Calculations on Sc5MgZn6 in Immm with DFT (r2SCAN) yield a closest Sc–Zn contact distance of 2.84 Å and a closest Mg–Zn contact distance of 2.85 Å. With r²SCAN+rVV10 shifted to the HSE06 gap, we obtain for RbBaNbS4 in P21/m, no. 11 a long-wavelength index of refraction of 2.18, an ε_∞ of 4.77, a n(589 nm) of 2.32, a long-wavelength Δn of 0.075, a double refraction for 589 nm light of 0.092 and an Abbe number V_d of 11. With DFT (r2SCAN), we obtain for Ti5In in Cmmm a V_zz(In) of 4.34 ×10²¹ V/m², an indium electric field gradient (EFG) asymmetry parameter of 0.14, an In NQCC (absolute value) of 81.0 MHz and a highest ν_NQR(In) of 13.5 MHz. Calculations on Zr4NiSi in I422, no. 97 with DFT (r2SCAN) yield a ρ × λ (worst axis) of 16.9 ×10⁻¹⁶ Ω m². With DFT (r2SCAN), we obtain for Mg4MnNb3N8 in R-3m, no. 166 a ρ × λ (worst axis) of 30.9 ×10⁻¹⁶ Ω m² and a transport spin polarization P_t of -10 %. Calculations on Co3Rh in P63/mmc, no. 194 with DFT (r2SCAN) yield a net magnetic moment μ of 1.6 Bohr magnetons per atom. With r²SCAN+rVV10, we obtain for platinum dioxide in R-3m, no. 166 a B/G ratio of 1.78, a longitudinal speed of sound of 3.94 km s⁻¹, a sound velocity v_T (shear mode) of 2.23 km s⁻¹, a mean sound speed of 2.48 km s⁻¹, a Debye temperature T_D of 325 K and a lower limit of lattice thermal conductivity of 0.90 W/mK. With DFT (r2SCAN), we obtain for RbThReN4 in P21/m, no. 11 an electron effective mass at 19° from [10−1] of 1.1 m₀, an effective electron mass in the b direction of 1.1 m₀ and an electron effective mass at 5° from [101] of 3.6 m₀. Calculations on Rb4IrSbCl12 in P4/mmm, no. 123 with r²SCAN+rVV10 yield a N(E_F) with SOC of 0.40 per eV per atom. Calculations on La5V3O7Se6 in Pmmn, no. 59 with DFT (r2SCAN) (remark: One compound that might be among its lowest competing phases, La13V7O15Se16 (space group Cmc2_1, with 102 atoms in its primitive cell), went uncalculated, so the energy above the hull may be too low) yield an energy above the convex hull of 0.0 meV/atom. With DFT (r2SCAN), we obtain for CsLaSiO4 in P21/m, no. 11 an effective electron mass in the b direction of 0.62 m₀, an effective mass of electrons at an angle of 5° to the crystallographic a axis of 0.74 m₀ and an electron effective mass at 5° from the normal to the ab plane of 0.92 m₀. Calculations on BaZrO3 in I4/mcm with DFT (r2SCAN) yield a bulk modulus B of 160 GPa.